trigonal K3Ac(BO3)2 (space group P-3m1) by DFT-r2SCAN -> average Bader volume of K 20.2 Å3, average Bader volume of Ac 22.5 Å3, average Bader volume of B 1.8 Å3, average Bader volume of O 18.4 Å3
rhombohedral CaZn3(CO3)4 (space group R32) by DFT-r2SCAN -> average Bader volume of Ca 12.0 Å3, average Bader volume of Zn 8.8 Å3, average Bader volume of C 2.9 Å3, average Bader volume of O 12.9 Å3
orthorhombic Sc6MnNi5 (space group Pmma) by DFT-r2SCAN -> average Bader volume of Sc 11.2 Å3, average Bader volume of Mn 20.3 Å3, average Bader volume of Ni 21.5 Å3
rhombohedral IrI3 (space group R-3) by r2SCAN+rVV10 -> average Bader volume of Ir 18.4 Å3, average Bader volume of I 37.5 Å3
monoclinic Na3AlF6 (space group P21/c) by DFT-r2SCAN -> average Bader volume of Na 8.0 Å3, average Bader volume of Al 3.0 Å3, average Bader volume of F 14.7 Å3
Y2CuSe4 (space group P21/m) by DFT-r2SCAN -> average Bader volume of Y 15.4 Å3, average Bader volume of Cu 12.9 Å3, average Bader volume of Se 28.4 Å3
monoclinic Fe2Pt8Ga (space group C2/m) by DFT-r2SCAN -> average Bader volume of Fe 9.5 Å3, average Bader volume of Pt 16.6 Å3, average Bader volume of Ga 10.6 Å3
YPt4ZnAl2 (space group R-3m) by DFT-r2SCAN -> average Bader volume of Y 15.0 Å3, average Bader volume of Pt 24.5 Å3, average Bader volume of Zn 9.4 Å3, average Bader volume of Al 5.9 Å3
hexagonal YMgIn (space group P-62m) by DFT-r2SCAN -> average Bader volume of Y 19.2 Å3, average Bader volume of Mg 8.7 Å3, average Bader volume of In 48.4 Å3
orthorhombic Ta3Ga (space group Cmcm) by DFT-r2SCAN -> average Bader volume of Ta 17.2 Å3, average Bader volume of Ga 16.8 Å3
tetragonal Y2HfP3 (space group I4/mmm) by DFT-r2SCAN -> average Bader volume of Y 14.4 Å3, average Bader volume of Hf 14.4 Å3, average Bader volume of P 27.5 Å3
tetragonal Ni3PtAl4 (space group P4/mmm) by DFT-r2SCAN -> average Bader volume of Ni 17.8 Å3, average Bader volume of Pt 23.0 Å3, average Bader volume of Al 5.7 Å3